First-principles data

Compound, Case, Theory, Remark, "Reaction energy per molecule (from the uncoated surface and the gas, negative if favourable) [eV]", "Reaction energy per area (from the uncoated surface and the gas, negative if favourable) [eV/nm²]", Work function of the uncoated surface [eV]
pristine (111) facet of Cu, "ordered monolayer of the phosphonic acid C4H11O3P (R-PO(OH)2 → RPO3* + H2, R = butyl), packing density 3.64 molecules/nm², 1 per supercell", rev-vdW-DF2, not checked against measurements, -0.54, -2.0, 5.07